Simulation summary

r2SCAN meta-GGA run on a-InGaZnO (In:Ga:Zn = 1:1:2), In atom (bonded to 6 O; 2.53 Å from the defect) at an O vacancy (charge +2; the missing O was bonded to 2 In and 2 Zn; nearest metals In at 2.0 Å, Zn at 2.4 Å, In at 2.5 Å, Zn at 3.2 Å and Zn at 3.3 Å) (remark: such values missed their lab check, which had only other elements; a learned potential made the glass; includes a lasting rearrangement of the glass) finished: ¹¹⁵In NQCC (C_Q) = 238 MHz, asymmetry η_Q of the quadrupole coupling tensor = 0.51
LAK on r2SCAN geometries run on a-InGaZnO (In:Ga:Zn = 2:1:2), In atom (bonded to 4 O and 1 H; to 4 O without the defect; 2.05 Å from the defect) at interstitial H (charge -1; as H on metal; nearest metals Zn at 1.6 Å, In at 2.0 Å, Zn at 2.8 Å, Zn at 3.5 Å and Zn at 3.6 Å) (remark: such values missed their lab check, which had only other elements; a learned potential made the glass; usually not the lowest form at this charge) finished: ¹¹⁵In NQCC (C_Q) = 258 MHz
HSE06 on r2SCAN geometries run on a-InGaZnO (In:Ga:Zn = 4:2:3), In atom (bonded to 5 O; 3.50 Å from the defect) at interstitial H (charge -1; as a hydroxyl; nearest metals In at 2.6 Å, In at 2.7 Å, In at 3.0 Å, Zn at 3.0 Å and In at 3.2 Å) (remark: such values missed their lab check, which had only other elements; a learned potential made the glass; metals trap two of the electrons, and in HSE06 such forms are almost never as stable as charge +1) finished: ¹¹⁵In NQCC (C_Q) = 328 MHz
LAK on r2SCAN geometries run on amorphous In2O3, In atom (bonded to 6 O; 2.65 Å from the defect) at interstitial H (charge -1; as a hydroxyl; nearest metals In at 2.6 Å, In at 2.7 Å, In at 2.7 Å, In at 3.2 Å and In at 3.2 Å) (remark: such values missed their lab check, which had only other elements; a learned potential made the glass; it may ionize in a larger cell; metals trap two of the electrons, and in HSE06 such forms are almost never as stable as charge +1; includes a lasting rearrangement of the glass) finished: ¹¹⁵In NQCC (C_Q) = -215 MHz
r2SCAN with semicore states run on a-InGaZnO (In:Ga:Zn = 2:3:1), In atom (bonded to 6 O at 2.05 to 2.27 Å), quenched structure 2, no defects (remark: such values missed their lab check, which had only other elements; a learned potential made the glass) finished: ¹¹⁵In NQCC (C_Q) = 231 MHz
LAK on r2SCAN geometries run on a-InGaZnO (In:Ga:Zn = 1:2:1), In atom (bonded to 6 O; 3.46 Å from the defect) at interstitial H (charge +1; as a hydroxyl; nearest metals Zn at 2.5 Å, Zn at 2.5 Å, Zn at 2.5 Å, Ga at 3.2 Å and Ga at 3.2 Å) (remark: such values missed their lab check, which had only other elements; a learned potential made the glass) finished: ¹¹⁵In NQCC (C_Q) = -205 MHz
HSE06 on r2SCAN geometries run on a-In-Zn-O (cation ratio In:Zn = 1:1), In atom (bonded to 6 O at 2.11 to 2.34 Å), quenched structure 4, no defects (remark: such values missed their lab check, which had only other elements; a learned potential made the glass) finished: ¹¹⁵In NQCC (C_Q) = -117 MHz
HSE06 on r2SCAN geometries run on a-InGaZnO (In:Ga:Zn = 4:1:1), In atom (with a share of the trapped electrons; neighbours O at 2.08, 2.10 and 2.15 Å; nearest metal In at 2.86 Å; 1.48 Å from the defect) at an O vacancy (charge 0; the missing O was bonded to 3 In; nearest metals In at 1.5 Å, In at 1.9 Å, In at 2.9 Å, In at 3.5 Å and In at 3.7 Å) (remark: such values missed their lab check, which had only other elements; a learned potential made the glass; the structure isn't a minimum in HSE06) finished: ¹¹⁵In NQCC (C_Q) = 167 MHz, asymmetry η_Q of the quadrupole coupling tensor = 0.34
HSE06 on r2SCAN geometries run on amorphous InGaZnO4 of low density (5.24 g/cm³), In atom (bonded to 5 O; to 6 O without the defect; 3.81 Å from the defect) at interstitial H (charge -1; as H on metal; nearest metals Ga at 1.6 Å, Zn at 2.4 Å, Zn at 2.4 Å, Zn at 2.8 Å and In at 3.0 Å) (remark: such values missed their lab check, which had only other elements; a learned potential made the glass; usually not the lowest form at this charge) finished: ¹¹⁵In NQCC (C_Q) = 167 MHz
LAK on r2SCAN geometries run on a-InGaZnO (In:Ga:Zn = 1:4:1), In atom (bonded to 6 O; 2.67 Å from the defect) at interstitial H (charge +1; as a hydroxyl; nearest metals In at 2.5 Å, In at 2.7 Å, Ga at 3.0 Å, In at 3.2 Å and In at 3.3 Å) (remark: such values missed their lab check, which had only other elements; a learned potential made the glass) finished: ¹¹⁵In NQCC (C_Q) = -159 MHz
r2SCAN meta-GGA run on a-InGaZnO (In:Ga:Zn = 1:1:4), In atom (bonded to 6 O; 2.72 Å from the defect) at interstitial H (charge -1; as a hydroxyl; nearest metals Ga at 2.5 Å, In at 2.5 Å, In at 2.6 Å, In at 2.7 Å and Zn at 2.8 Å) (remark: such values missed their lab check, which had only other elements; a learned potential made the glass; it may ionize in a larger cell; metals trap two of the electrons, and in HSE06 such forms are almost never as stable as charge +1; includes a lasting rearrangement of the glass) finished: ¹¹⁵In NQCC (C_Q) = 163 MHz, asymmetry η_Q of the quadrupole coupling tensor = 0.51
LAK on r2SCAN geometries run on a-InGaZnO (In:Ga:Zn = 2:1:1), In atom (bonded to 6 O; 3.62 Å from the defect) at interstitial H (charge -1; as H on metal; nearest metals In at 1.8 Å, In at 2.3 Å, Zn at 2.4 Å, Zn at 3.0 Å and Zn at 3.1 Å) (remark: such values missed their lab check, which had only other elements; a learned potential made the glass; usually not the lowest form at this charge; the sign means little, as η is near 1) finished: ¹¹⁵In NQCC (C_Q) = 187 MHz
r2SCAN meta-GGA run on amorphous In-Ga oxide (In:Ga = 2:1), In atom (bonded to 6 O; 3.95 Å from the defect) at an O vacancy holding one H (charge -1; as H on metal; the missing O was bonded to 2 In and 1 Ga; nearest metals In at 1.4 Å, In at 1.9 Å, Ga at 2.2 Å, In at 3.4 Å and In at 3.4 Å) (remark: such values missed their lab check, which had only other elements; a learned potential made the glass; metals trap two of the electrons, and in HSE06 such forms are almost never as stable as charge +1; the sign means little, as η is near 1) finished: ¹¹⁵In NQCC (C_Q) = 184 MHz, asymmetry η_Q of the quadrupole coupling tensor = 0.92
r2SCAN with semicore states run on a-InGaZnO (In:Ga:Zn = 1:3:2), In atom (bonded to 5 O at 2.09 to 2.19 Å), quenched structure 2, no defects (remark: such values missed their lab check, which had only other elements; a learned potential made the glass; the sign means little, as η is near 1) finished: ¹¹⁵In NQCC (C_Q) = -109 MHz
HSE06 on r2SCAN geometries run on a-InGaZnO (In:Ga:Zn = 2:2:1), In atom (bonded to 6 O; 2.55 Å from the defect) at interstitial H (charge +1; as a hydroxyl; nearest metals Ga at 2.5 Å, Ga at 2.5 Å, In at 2.6 Å, Ga at 2.7 Å and In at 3.1 Å) (remark: such values missed their lab check, which had only other elements; a learned potential made the glass) finished: ¹¹⁵In NQCC (C_Q) = -364 MHz
r2SCAN meta-GGA run on a-InGaZnO (In:Ga:Zn = 2:1:3), In atom (bonded to 5 O; 3.14 Å from the defect) at an O vacancy (charge +2; the missing O was bonded to 2 In and 2 Zn; nearest metals Zn at 2.5 Å, Zn at 2.5 Å, In at 2.5 Å, In at 3.0 Å and Zn at 3.1 Å) (remark: such values missed their lab check, which had only other elements; a learned potential made the glass) finished: ¹¹⁵In NQCC (C_Q) = 214 MHz, asymmetry η_Q of the quadrupole coupling tensor = 0.79
r2SCAN meta-GGA run on a-InGaZnO (In:Ga:Zn = 5:1:3), In atom (bonded to 5 O; 3.90 Å from the defect) at an O vacancy holding one H (charge +1; as H on metal; the missing O was bonded to 2 In and 1 Zn; nearest metals In at 2.1 Å, In at 2.1 Å, Zn at 2.2 Å, In at 3.2 Å and Zn at 3.2 Å) (remark: such values missed their lab check, which had only other elements; a learned potential made the glass) finished: ¹¹⁵In NQCC (C_Q) = 176 MHz, asymmetry η_Q of the quadrupole coupling tensor = 0.32
r2SCAN with semicore states run on a-InGaZnO (In:Ga:Zn = 3:1:1), In atom (bonded to 5 O at 2.09 to 2.28 Å), quenched structure 3, no defects (remark: such values missed their lab check, which had only other elements; a learned potential made the glass) finished: ¹¹⁵In NQCC (C_Q) = -146 MHz
HSE06 on r2SCAN geometries run on a-InGaZnO (In:Ga:Zn = 3:1:2), In atom (bonded to 6 O at 2.14 to 2.29 Å), quenched structure 6, no defects (remark: such values missed their lab check, which had only other elements; a learned potential made the glass) finished: ¹¹⁵In NQCC (C_Q) = 194 MHz
r2SCAN meta-GGA run on amorphous In-Zn oxide (In:Zn = 5:1), In atom (bonded to 5 O; to 6 O without the defect; 2.45 Å from the defect) at an O vacancy (charge +2; the missing O was bonded to 4 In; nearest metals In at 2.1 Å, In at 2.2 Å, In at 2.4 Å, In at 2.8 Å and In at 3.6 Å) (remark: such values missed their lab check, which had only other elements; a learned potential made the glass) finished: ¹¹⁵In NQCC (C_Q) = -216 MHz, asymmetry η_Q of the quadrupole coupling tensor = 0.80
r2SCAN with semicore states run on amorphous In-Ga-Zn oxide (In:Ga:Zn = 5:1:6), In atom (bonded to 6 O at 2.07 to 2.30 Å), defect-free, quenched sample 1 (remark: such values missed their lab check, which had only other elements; a learned potential made the glass) finished: ¹¹⁵In NQCC (C_Q) = 208 MHz
LAK on r2SCAN geometries run on a-In-Ga-O (cation ratio In:Ga = 1:5), In atom (bonded to 5 O and 1 H; to 6 O without the defect; 1.95 Å from the defect) at interstitial H (charge -1; as H on metal; nearest metals Ga at 1.7 Å, In at 2.0 Å, Ga at 3.1 Å, Ga at 3.2 Å and Ga at 3.2 Å) (remark: such values missed their lab check, which had only other elements; a learned potential made the glass; usually not the lowest form at this charge; includes a lasting rearrangement of the glass) finished: ¹¹⁵In NQCC (C_Q) = -269 MHz
r2SCAN meta-GGA run on a-In-Ga-O (cation ratio In:Ga = 1:1), In atom (bonded to 6 O at 2.13 to 2.58 Å), quenched structure 3, no defects (remark: such values missed their lab check, which had only other elements; a learned potential made the glass) finished: ¹¹⁵In NQCC (C_Q) = 252 MHz, asymmetry η_Q of the quadrupole coupling tensor = 0.22
HSE06 on r2SCAN geometries run on a-In-Ga-O (cation ratio In:Ga = 3:1), In atom (bonded to 6 O; 2.74 Å from the defect) at interstitial H (charge -1; as a hydroxyl; nearest metals Ga at 2.5 Å, Ga at 2.5 Å, In at 2.5 Å, In at 2.6 Å and In at 2.7 Å) (remark: such values missed their lab check, which had only other elements; a learned potential made the glass; metals trap two of the electrons, and in HSE06 such forms are almost never as stable as charge +1; the sign means little, as η is near 1) finished: ¹¹⁵In NQCC (C_Q) = 257 MHz